Task: estimate the r2SCAN+U+rVV10 result for LiCuO2 (space group R-3m, No. 166).
Answer: magnetic moment 0.00 μB/atom

Q: What does r2SCAN+rVV10 give for SnNb2O4 (space group R3m, No. 160)?
A: The density is 5.89 g/cm³, the energy above competing phases is 229 meV/atom, the cohesive energy is 6.26 eV/atom and the states at Fermi level is 0.13 per eV per atom.

Q: What does GGA-PBEsol give for DyCuAu (space group I4mm)?
A: The density is 12.62 g/cm³ and the states at Fermi level is 0.37 per eV per atom.

Q: What does r²SCAN give for Ba3SrCa4 (space group Im-3m)?
A: The density is 2.57 g/cm³, the energy above competing phases is 28 meV/atom, the cohesive energy is 2.01 eV/atom and the states at Fermi level is 0.56 per eV per atom.

Task: estimate the r²SCAN result for calcium ferrite-type CaAl2O4 (space group Pnma, No. 62).
Answer: formation energy -3.29 eV/atom
In experiments on CaAl2O4 (P21/c), the formation enthalpy is -2327 kJ/mol, or -3.445 eV/atom (298 K).

Q: What does Meep, on r2SCAN with the gap of HSE06 give for wurtzite GeSi (space group P63mc)?
A: The wire-grid extinction ratio at 365 nm is 29.4 dB and the wire-grid transmittance at 365 nm is 42 %.

Q: What does r²SCAN give for BiTa3S6 (space group P6_322, No. 182)?
A: The density is 7.54 g/cm³, the energy above competing phases is 92 meV/atom, the cohesive energy is 5.40 eV/atom and the states at Fermi level is 0.14 per eV per atom.

Task: estimate the r²SCAN result for DyMgGa (space group P-62m, No. 189).
Answer: volume 22.3 Å³/atom

Task: estimate the r²SCAN result for Rh12Ag3In14 (space group P-3m1, No. 164).
Answer: magnetic moment 0.00 μB/atom

Q: What does r²SCAN give for Pa2AlGe5 (space group P4/mmm)?
A: The density is 9.17 g/cm³, the energy above competing phases is 1 meV/atom, the cohesive energy is 4.87 eV/atom and the states at Fermi level is 0.72 per eV per atom.

Task: estimate the Boltzmann transport with scattering in proportion to the density of states (r2SCAN's bands fitted to HSE06's, with spin-orbit coupling) result for ordered Sn0.75Ge0.25 (space group Pmc2_1, No. 26) (temperature: 300, bands: hse06, doping: 20).
Answer: Seebeck coefficient with 10²⁰ electrons per cm³ at 300 K, with scattering in proportion to the density of states -34 μV/K and Seebeck coefficient with 10²⁰ holes per cm³ at 300 K, with scattering in proportion to the density of states 26 μV/K

Q: What does at 0 K, LDA give for InPS4 (space group I-4, No. 82)?
A: The largest clamped Pockels coefficient r is 7.51 pm/V, the largest clamped n³r is 123.6 pm/V and the largest clamped n³r over the permittivity along the field is 12.84 pm/V.

Task: estimate the AMSET without the carriers' screening of phonons (r2SCAN's bands fitted to HSE06's, with spin-orbit coupling) result for LiGa6Si (space group R-3m, No. 166) (temperature: 900, bands: hse06, carriers: electrons, doping: 19).
Answer: share of polar phonons in the pure crystal's scattering of electrons at 900 K 81 %, rate at which polar phonons scatter electrons in the pure crystal at 900 K 32.4 per ps and Seebeck coefficient with 10¹⁹ electrons per cm³ at 900 K by AMSET -297 μV/K

Q: What does GGA-PBEsol give for NaBa4Be2Ti2B6O18Cl3 (space group P4_2nm, No. 102)?
A: The formation energy is -2.75 eV/atom.

Task: estimate the r2SCAN+rVV10 result for ZnGaAsS (space group R3m, No. 160).
Answer: shear modulus 42 GPa and Young's modulus 106 GPa

Task: estimate the r2SCAN+U result for Cu3Ti3O8 (space group C2/m, No. 12).
Answer: volume 15.9 Å³/atom

Q: What does r2SCAN+rVV10 give for ordered MgTe0.5S0.5 (space group P6_3/mmc, No. 194)?
A: The formation energy is -1.26 eV/atom.

Q: What does r²SCAN give for Co3NiB4 (space group Pm, No. 6)?
A: The formation energy is -0.28 eV/atom.

Task: estimate the r2SCAN+U result for Ba2CuO3 (space group P4_2/mmc, No. 131).
Answer: volume 17.1 Å³/atom

Task: estimate the HSE06 result for Ca3MgGe2Te2O14 (space group C2/m, No. 12).
Answer: computed least direct gap 4.13 eV, density 5.07 g/cm³ and energy above competing phases 56 meV/atom

Task: estimate the r²SCAN result for the (001) surface plane of TlAcO3 (space group P2_1/m, No. 11).
Answer: surface energy 0.68 J/m2

Task: estimate the the Boltzmann equation for a metal (r2SCAN, scaled by Ziman's formula, with PBEsol's spin-orbit correction) result for Lu3CdO (space group Pm-3m, No. 221) (spin-orbit: if heavy).
Answer: phonon-limited resistivity at 77 K by Ziman's formula in r2SCAN, with any correction for spin-orbit coupling 4.66 μΩ cm

Q: What does r²SCAN give for the (0001) surface of NaCaLa6Al12Th8Si12O20 (space group R-3m)?
A: The work function is 2.02 eV.

Task: estimate the r2SCAN+rVV10 result for the (110) surface plane of Sc2SbTe (space group P4/mmm, No. 123).
Answer: surface energy 0.63 J/m2

Task: estimate the r2SCANh result for GeWO4 (space group Cmmm).
Answer: formation energy -1.90 eV/atom

Task: estimate the HSE06, of the electrons alone, at long wavelengths result for ordered Zr0.25Ti0.75O2 (space group P2, No. 3).
Answer: birefringence 0.169 and refractive index 2.331

Q: What does HSE06 give for Ga4O3(AsO4)2 (space group P1, No. 1)?
A: The computed band gap is 3.88 eV.

Task: estimate the r²SCAN result for ordered Zr0.5Ti0.5 (space group Pmmn, No. 59).
Answer: formation energy 0.10 eV/atom

Task: estimate the r²SCAN result for Sc2BeSi3 (space group P6/mmm, No. 191) (spin-orbit: if heavy).
Answer: resistivity at 300 K of a square wire 8 nm wide in r2SCAN, with any correction for spin-orbit coupling 46.7 μΩ cm and product of density and phonon-limited resistivity at 300 K 67.5 μΩ cm g/cm³

Q: What does r2SCAN, with independent particles give for Hf3CN (space group Fddd, No. 70) (gap: HSE06)?
A: The thickness for an optical density of 3 at 193 nm is 70 nm, the film's refractive index n at 193 nm is 2.26 and the film's extinction coefficient k at 193 nm is 1.49.

Q: What does r2SCAN+U give for MgFeTi4O10 (space group Amm2, No. 38) (remark: without scattering by spins)?
A: The lattice thermal conductivity along a at 300 K by the Boltzmann equation in r2SCAN+U is 6.80 W/(m K), the lattice thermal conductivity along b at 300 K by the Boltzmann equation in r2SCAN+U is 8.20 W/(m K), the lattice thermal conductivity along c at 300 K by the Boltzmann equation in r2SCAN+U is 7.81 W/(m K), the lattice thermal conductivity in its best direction at 300 K by the Boltzmann equation in r2SCAN+U is 8.20 W/(m K) and the mean lattice thermal conductivity with one isotope of each element at 300 K by the Boltzmann equation in r2SCAN+U is 7.62 W/(m K).

Task: estimate the r²SCAN result for RbBiMo2O8 (rubidium bismuth double molybdate) (space group P2_1/c, No. 14).
Answer: formation energy -2.06 eV/atom